Relaxed structures from a DFT study of Mn on Ga's site at the perfect basal screw dislocation in GaN (P63mc)

They can include metastable forms and reference structures, such as a clean host or a free molecule. Learned potentials proposed many of the starting structures, and made any amorphous part.

The defect in the perfect supercell (Ga287MnN288, charge -2, net moment 5.1 μB), relaxed in r2SCAN:
576
Lattice="16.5425 -15.5511 0 16.5425 15.5511 0 0 0 12.7345" pbc="T T T"
N 18.38 -13.482 0
Ga 14.71 -12.968 0
N 14.702 -11.008 0
N 20.233 -10.988 0
Ga 12.866 -10.373 0
Ga 18.38 -10.388 0
N 12.863 -8.418 0
N 18.38 -8.42 0
N 23.896 -8.417 0
Ga 9.187 -7.779 0
Ga 14.701 -7.779 0
Ga 20.217 -7.786 0
N 9.188 -5.827 0
N 14.702 -5.824 0
N 20.218 -5.828 0
N 25.734 -5.826 0
Ga 7.348 -5.186 0
Ga 12.864 -5.188 0
Ga 18.38 -5.192 0
Ga 23.896 -5.188 0
N 7.351 -3.235 0
N 12.865 -3.235 0
N 18.38 -3.237 0
N 23.894 -3.235 0
N 29.405 -3.235 0
Ga 3.685 -2.587 0
Ga 9.186 -2.595 0
Ga 14.703 -2.598 0
Ga 20.218 -2.599 0
Ga 25.733 -2.596 0
N 3.789 -0.681 0
N 9.196 -0.642 0
N 14.705 -0.645 0
N 20.217 -0.645 0
N 25.728 -0.643 0
N 31.24 -0.643 0
Mn 1.84 0.005 0.002
Ga 7.35 -0.008 0
Ga 12.866 -0.005 0
Ga 18.38 -0.007 0
Ga 23.893 -0.005 0
Ga 29.412 -0.005 0
N 7.355 1.949 0
N 12.867 1.948 0
N 18.38 1.946 0
N 23.892 1.948 0
N 29.406 1.95 0
Ga 3.669 2.596 0
Ga 9.189 2.586 0
Ga 14.704 2.586 0
Ga 20.217 2.585 0
Ga 25.731 2.587 0
N 9.193 4.541 0
N 14.705 4.538 0
N 20.217 4.537 0
N 25.73 4.54 0
Ga 7.352 5.178 0
Ga 12.867 5.178 0
Ga 18.38 5.178 0
Ga 23.893 5.178 0
N 12.866 7.13 0
N 18.38 7.127 0
N 23.893 7.13 0
Ga 9.191 7.771 0
Ga 14.704 7.769 0
Ga 20.216 7.772 0
N 14.702 9.716 0
N 20.218 9.719 0
Ga 12.869 10.365 0
Ga 18.38 10.373 0
N 18.38 12.317 0
Ga 14.708 12.957 0
N 15.619 -13.599 1.595
Ga 17.464 -12.955 1.585
N 11.944 -11.009 1.592
N 17.453 -10.988 1.603
Ga 15.62 -10.369 1.594
Ga 21.14 -10.369 1.593
N 10.106 -8.418 1.592
N 15.618 -8.412 1.592
N 21.14 -8.412 1.595
Ga 11.945 -7.78 1.592
Ga 17.461 -7.786 1.59
Ga 22.977 -7.78 1.592
N 6.434 -5.831 1.592
N 11.945 -5.826 1.592
N 17.46 -5.828 1.592
N 22.977 -5.825 1.592
Ga 10.106 -5.187 1.592
Ga 15.622 -5.191 1.592
Ga 21.138 -5.191 1.591
Ga 26.654 -5.187 1.592
N 4.599 -3.248 1.599
N 10.109 -3.235 1.592
N 15.623 -3.236 1.592
N 21.137 -3.236 1.591
N 26.65 -3.235 1.592
Ga 6.428 -2.591 1.593
Ga 11.945 -2.596 1.592
Ga 17.461 -2.599 1.591
Ga 22.975 -2.598 1.592
Ga 28.491 -2.595 1.592
N 6.457 -0.641 1.605
N 11.95 -0.643 1.592
N 17.461 -0.645 1.592
N 22.973 -0.644 1.592
N 28.483 -0.642 1.592
Ga 4.601 -0.01 1.583
Ga 10.109 -0.005 1.592
Ga 15.623 -0.006 1.592
Ga 21.136 -0.006 1.592
Ga 26.65 -0.004 1.591
Ga 32.169 -0.01 1.6
N 10.111 1.949 1.592
N 15.623 1.946 1.592
N 21.136 1.947 1.592
N 26.648 1.949 1.592
N 4.601 1.952 1.592
Ga 6.431 2.585 1.592
Ga 11.947 2.587 1.592
Ga 17.461 2.585 1.592
Ga 22.974 2.586 1.592
Ga 28.49 2.587 1.591
N 6.438 4.543 1.593
N 11.949 4.54 1.592
N 17.461 4.537 1.592
N 22.974 4.539 1.592
Ga 10.11 5.179 1.592
Ga 15.624 5.178 1.592
Ga 21.136 5.178 1.591
Ga 26.65 5.179 1.592
N 10.11 7.133 1.592
N 15.623 7.129 1.592
N 21.136 7.129 1.591
Ga 11.948 7.772 1.592
Ga 17.462 7.772 1.591
Ga 22.974 7.771 1.591
N 11.948 9.723 1.592
N 17.461 9.719 1.592
Ga 15.622 10.361 1.591
Ga 21.136 10.361 1.593
N 15.613 12.303 1.592
Ga 17.456 12.964 1.6
N 0.862 -0.681 1.685
N 18.379 -13.598 3.186
Ga 14.704 -12.966 3.182
N 14.699 -11.008 3.186
N 20.219 -11.007 3.184
Ga 12.864 -10.373 3.184
Ga 18.379 -10.369 3.186
N 12.863 -8.418 3.184
N 18.382 -8.412 3.186
N 23.897 -8.417 3.184
Ga 9.187 -7.779 3.184
Ga 14.702 -7.78 3.184
Ga 20.219 -7.779 3.185
N 9.189 -5.827 3.184
N 14.702 -5.825 3.184
N 20.219 -5.824 3.184
N 25.733 -5.826 3.184
Ga 7.349 -5.186 3.183
Ga 12.864 -5.189 3.184
Ga 18.379 -5.191 3.183
Ga 23.896 -5.188 3.184
N 7.354 -3.236 3.185
N 12.865 -3.235 3.183
N 18.38 -3.236 3.183
N 23.894 -3.235 3.184
N 29.405 -3.236 3.185
Ga 3.673 -2.594 3.181
Ga 9.189 -2.595 3.184
Ga 14.703 -2.598 3.183
Ga 20.218 -2.599 3.183
Ga 25.733 -2.596 3.184
N 3.679 -0.643 3.185
N 9.2 -0.643 3.188
N 14.705 -0.644 3.184
N 20.217 -0.645 3.183
N 25.729 -0.643 3.184
N 31.222 -0.641 3.195
Ga 1.827 -0.009 3.18
Ga 7.36 -0.003 3.188
Ga 12.867 -0.005 3.184
Ga 18.38 -0.007 3.183
Ga 23.893 -0.005 3.183
Ga 29.4 -0.003 3.187
N 12.867 1.948 3.184
N 18.38 1.946 3.183
N 23.892 1.948 3.184
N 7.357 1.952 3.186
N 29.402 1.952 3.185
Ga 3.672 2.583 3.178
Ga 9.191 2.588 3.184
Ga 14.704 2.586 3.183
Ga 20.217 2.586 3.183
Ga 25.731 2.587 3.183
N 9.194 4.542 3.184
N 14.705 4.538 3.184
N 20.217 4.538 3.184
N 25.73 4.541 3.184
Ga 7.353 5.178 3.184
Ga 12.867 5.179 3.184
Ga 18.38 5.178 3.184
Ga 23.893 5.179 3.184
N 12.867 7.131 3.184
N 18.379 7.128 3.184
N 23.892 7.131 3.184
Ga 9.191 7.771 3.184
Ga 14.705 7.771 3.184
Ga 20.217 7.769 3.184
N 14.704 9.72 3.186
N 20.219 9.716 3.186
Ga 12.868 10.365 3.184
Ga 18.381 10.362 3.184
N 18.384 12.303 3.19
Ga 14.705 12.961 3.18
N 15.621 -13.601 4.776
Ga 17.462 -12.966 4.773
N 11.943 -11.009 4.776
N 17.46 -11.007 4.777
Ga 15.622 -10.374 4.775
Ga 21.136 -10.374 4.774
N 10.106 -8.418 4.776
N 15.622 -8.417 4.775
N 21.139 -8.417 4.776
Ga 11.945 -7.78 4.776
Ga 17.461 -7.781 4.776
Ga 22.976 -7.781 4.775
N 6.432 -5.828 4.776
N 11.945 -5.827 4.776
N 17.46 -5.825 4.776
N 22.976 -5.827 4.776
Ga 10.107 -5.188 4.776
Ga 15.622 -5.189 4.776
Ga 21.138 -5.189 4.776
Ga 26.653 -5.187 4.776
N 4.596 -3.235 4.777
N 10.11 -3.235 4.776
N 15.623 -3.235 4.775
N 21.137 -3.235 4.775
N 26.65 -3.235 4.776
Ga 6.431 -2.594 4.775
Ga 11.947 -2.597 4.776
Ga 17.461 -2.598 4.775
Ga 22.975 -2.597 4.775
Ga 28.49 -2.594 4.775
N 0.919 -0.641 4.793
N 6.437 -0.641 4.777
N 11.951 -0.643 4.777
N 17.461 -0.645 4.775
N 22.972 -0.644 4.775
N 28.478 -0.642 4.779
Ga 4.593 -0.005 4.771
Ga 10.113 -0.004 4.777
Ga 15.624 -0.006 4.775
Ga 21.136 -0.006 4.775
Ga 26.646 -0.004 4.777
Ga 32.167 -0.008 4.773
N 15.624 1.947 4.775
N 21.136 1.947 4.775
N 26.647 1.95 4.776
N 4.596 1.951 4.775
N 10.112 1.95 4.776
Ga 6.432 2.587 4.775
Ga 11.948 2.588 4.776
Ga 17.461 2.586 4.775
Ga 22.974 2.587 4.775
Ga 28.488 2.588 4.776
N 6.435 4.543 4.776
N 11.949 4.541 4.776
N 17.461 4.538 4.776
N 22.974 4.539 4.775
Ga 10.111 5.18 4.776
Ga 15.624 5.178 4.776
Ga 21.136 5.178 4.776
Ga 26.649 5.18 4.776
N 10.111 7.133 4.776
N 15.623 7.129 4.776
N 21.137 7.129 4.776
Ga 11.949 7.772 4.775
Ga 17.461 7.771 4.776
Ga 22.973 7.772 4.775
N 11.947 9.724 4.776
N 17.46 9.72 4.777
Ga 15.625 10.367 4.774
Ga 21.135 10.365 4.775
N 15.623 12.317 4.774
Ga 17.465 12.961 4.773
N 18.381 -13.597 6.367
Ga 14.705 -12.967 6.367
N 14.701 -11.01 6.367
N 20.219 -11.008 6.367
Ga 12.865 -10.373 6.367
Ga 18.379 -10.374 6.367
N 12.864 -8.418 6.367
N 18.38 -8.417 6.367
N 23.896 -8.418 6.367
Ga 9.187 -7.779 6.367
Ga 14.703 -7.782 6.367
Ga 20.218 -7.782 6.367
N 9.188 -5.827 6.367
N 14.703 -5.827 6.367
N 20.218 -5.827 6.367
N 25.733 -5.826 6.367
Ga 7.349 -5.186 6.367
Ga 12.865 -5.189 6.367
Ga 18.38 -5.189 6.367
Ga 23.895 -5.189 6.367
N 7.353 -3.234 6.367
N 12.866 -3.236 6.367
N 18.38 -3.235 6.367
N 23.893 -3.235 6.367
N 29.408 -3.234 6.367
Ga 3.674 -2.593 6.367
Ga 9.189 -2.595 6.367
Ga 14.704 -2.598 6.367
Ga 20.218 -2.598 6.367
Ga 25.732 -2.596 6.367
N 3.68 -0.641 6.367
N 9.193 -0.642 6.367
N 14.707 -0.644 6.367
N 20.217 -0.644 6.367
N 25.725 -0.643 6.367
N 31.241 -0.641 6.367
Ga 1.838 -0.002 6.367
Ga 7.351 -0.003 6.367
Ga 12.869 -0.005 6.367
Ga 18.38 -0.006 6.367
Ga 23.89 -0.005 6.367
Ga 29.407 -0.005 6.367
N 12.868 1.948 6.367
N 18.38 1.946 6.367
N 23.891 1.948 6.367
N 7.354 1.951 6.367
N 29.405 1.95 6.367
Ga 3.676 2.586 6.367
Ga 9.19 2.588 6.367
Ga 14.705 2.586 6.367
Ga 20.217 2.586 6.367
Ga 25.73 2.588 6.367
N 9.192 4.542 6.367
N 14.705 4.539 6.367
N 20.217 4.537 6.367
N 25.729 4.541 6.367
Ga 7.352 5.179 6.367
Ga 12.868 5.18 6.367
Ga 18.38 5.178 6.367
Ga 23.892 5.18 6.367
N 12.868 7.132 6.367
N 18.38 7.129 6.367
N 23.892 7.132 6.367
Ga 9.191 7.771 6.367
Ga 14.706 7.773 6.367
Ga 20.217 7.772 6.367
N 14.705 9.724 6.367
N 20.218 9.722 6.367
Ga 12.868 10.365 6.367
Ga 18.379 10.366 6.367
N 18.381 12.314 6.367
Ga 14.707 12.959 6.367
N 0.919 -0.641 7.943
N 15.621 -13.601 7.959
Ga 17.462 -12.966 7.962
N 11.943 -11.009 7.958
N 17.46 -11.007 7.957
Ga 15.622 -10.374 7.959
Ga 21.136 -10.374 7.96
N 10.106 -8.418 7.959
N 15.622 -8.417 7.959
N 21.139 -8.417 7.958
Ga 11.945 -7.78 7.959
Ga 17.461 -7.78 7.958
Ga 22.976 -7.781 7.959
N 6.432 -5.828 7.959
N 11.945 -5.827 7.959
N 17.46 -5.825 7.958
N 22.976 -5.827 7.959
Ga 10.107 -5.188 7.959
Ga 15.622 -5.189 7.959
Ga 21.138 -5.189 7.959
Ga 26.653 -5.187 7.959
N 4.596 -3.235 7.958
N 10.11 -3.235 7.958
N 15.623 -3.235 7.959
N 21.137 -3.235 7.959
N 26.65 -3.235 7.958
Ga 6.431 -2.594 7.96
Ga 11.947 -2.597 7.959
Ga 17.461 -2.598 7.959
Ga 22.975 -2.597 7.959
Ga 28.49 -2.594 7.959
N 6.437 -0.641 7.957
N 11.951 -0.643 7.958
N 17.461 -0.645 7.959
N 22.972 -0.644 7.96
N 28.478 -0.642 7.955
Ga 4.593 -0.005 7.963
Ga 10.113 -0.004 7.957
Ga 15.624 -0.006 7.959
Ga 21.136 -0.006 7.959
Ga 26.646 -0.004 7.957
Ga 32.167 -0.008 7.962
N 15.624 1.947 7.959
N 21.136 1.947 7.959
N 26.647 1.95 7.958
N 4.596 1.951 7.959
N 10.112 1.95 7.958
Ga 6.432 2.587 7.96
Ga 11.948 2.588 7.958
Ga 17.461 2.586 7.959
Ga 22.974 2.587 7.959
Ga 28.488 2.588 7.958
N 6.435 4.543 7.959
N 11.949 4.541 7.959
N 17.461 4.538 7.959
N 22.974 4.539 7.959
Ga 10.111 5.18 7.959
Ga 15.624 5.178 7.959
Ga 21.136 5.178 7.959
Ga 26.649 5.18 7.959
N 10.111 7.133 7.959
N 15.623 7.129 7.958
N 21.137 7.129 7.958
Ga 11.949 7.772 7.959
Ga 17.461 7.771 7.959
Ga 22.973 7.772 7.959
N 11.947 9.724 7.959
N 17.46 9.72 7.958
Ga 15.625 10.367 7.96
Ga 21.135 10.365 7.96
N 15.623 12.317 7.96
Ga 17.465 12.961 7.962
N 18.379 -13.598 9.548
N 14.699 -11.008 9.549
Ga 18.379 -10.369 9.549
N 18.382 -8.412 9.548
Ga 20.219 -7.779 9.55
N 7.354 -3.236 9.549
N 29.405 -3.236 9.55
N 3.679 -0.643 9.549
N 9.2 -0.643 9.547
N 31.222 -0.641 9.54
Ga 7.36 -0.003 9.546
Ga 29.4 -0.003 9.547
N 7.357 1.952 9.548
N 29.402 1.952 9.549
N 14.704 9.72 9.549
N 20.219 9.716 9.549
N 18.384 12.303 9.544
Ga 14.704 -12.966 9.553
N 20.219 -11.007 9.551
Ga 12.864 -10.373 9.55
N 12.863 -8.418 9.55
N 23.897 -8.417 9.55
Ga 9.187 -7.779 9.551
Ga 14.702 -7.78 9.55
N 9.189 -5.827 9.551
N 14.702 -5.825 9.55
N 20.219 -5.825 9.55
N 25.733 -5.826 9.551
Ga 7.349 -5.186 9.551
Ga 12.864 -5.189 9.551
Ga 18.379 -5.191 9.551
Ga 23.896 -5.188 9.551
N 12.865 -3.235 9.551
N 18.38 -3.236 9.551
N 23.894 -3.235 9.55
Ga 3.673 -2.594 9.554
Ga 9.189 -2.595 9.55
Ga 14.703 -2.598 9.551
Ga 20.218 -2.599 9.551
Ga 25.733 -2.596 9.551
N 14.705 -0.644 9.551
N 20.217 -0.645 9.551
N 25.729 -0.643 9.551
Ga 1.827 -0.009 9.555
Ga 12.867 -0.005 9.551
Ga 18.38 -0.007 9.551
Ga 23.893 -0.005 9.551
N 12.867 1.948 9.55
N 18.38 1.946 9.551
N 23.892 1.948 9.551
Ga 3.672 2.583 9.556
Ga 9.191 2.588 9.55
Ga 14.704 2.586 9.551
Ga 20.217 2.586 9.551
Ga 25.731 2.587 9.551
N 9.194 4.542 9.55
N 14.705 4.538 9.551
N 20.217 4.538 9.551
N 25.73 4.541 9.551
Ga 7.353 5.178 9.551
Ga 12.867 5.179 9.551
Ga 18.38 5.178 9.551
Ga 23.893 5.179 9.551
N 12.867 7.131 9.551
N 18.379 7.128 9.551
N 23.892 7.131 9.55
Ga 9.191 7.771 9.551
Ga 14.705 7.771 9.55
Ga 20.217 7.769 9.55
Ga 12.868 10.365 9.551
Ga 18.381 10.362 9.55
Ga 14.705 12.961 9.554
N 15.619 -13.599 11.139
Ga 17.464 -12.955 11.149
N 11.944 -11.009 11.143
N 17.453 -10.988 11.131
Ga 15.62 -10.369 11.141
Ga 21.14 -10.369 11.142
N 10.106 -8.418 11.143
N 15.618 -8.412 11.142
N 21.14 -8.412 11.14
Ga 11.945 -7.78 11.143
Ga 17.461 -7.786 11.144
Ga 22.977 -7.78 11.142
N 6.434 -5.831 11.143
N 11.945 -5.826 11.143
N 17.46 -5.828 11.143
N 22.977 -5.825 11.143
Ga 10.106 -5.187 11.143
Ga 15.622 -5.191 11.143
Ga 21.138 -5.191 11.143
Ga 26.654 -5.187 11.143
N 4.599 -3.248 11.135
N 10.109 -3.235 11.143
N 15.623 -3.236 11.142
N 21.137 -3.236 11.143
N 26.65 -3.235 11.142
Ga 6.428 -2.591 11.141
Ga 11.945 -2.596 11.143
Ga 17.461 -2.599 11.143
Ga 22.975 -2.598 11.143
Ga 28.491 -2.595 11.143
N 0.862 -0.68 11.051
N 6.457 -0.641 11.129
N 11.95 -0.643 11.142
N 17.461 -0.645 11.143
N 22.973 -0.644 11.143
N 28.483 -0.642 11.143
Ga 10.109 -0.005 11.142
Ga 15.623 -0.006 11.143
Ga 21.136 -0.006 11.143
Ga 26.65 -0.004 11.143
Ga 32.17 -0.01 11.134
N 10.111 1.949 11.142
N 15.623 1.946 11.143
N 21.136 1.947 11.142
N 26.648 1.949 11.143
N 4.601 1.952 11.142
Ga 6.431 2.585 11.142
Ga 11.947 2.587 11.143
Ga 17.461 2.585 11.143
Ga 22.974 2.586 11.143
Ga 28.49 2.587 11.143
N 6.438 4.543 11.141
N 11.949 4.54 11.143
N 17.461 4.537 11.143
N 22.974 4.539 11.143
Ga 10.11 5.179 11.143
Ga 15.624 5.178 11.143
Ga 21.136 5.178 11.143
Ga 26.65 5.179 11.143
N 10.111 7.133 11.143
N 15.623 7.129 11.142
N 21.136 7.129 11.143
Ga 11.948 7.772 11.143
Ga 17.462 7.772 11.143
Ga 22.974 7.771 11.143
N 11.948 9.723 11.143
N 17.461 9.719 11.143
Ga 15.623 10.361 11.143
Ga 21.136 10.361 11.141
N 15.613 12.303 11.143
Ga 17.456 12.964 11.134
Ga 4.601 -0.009 11.152
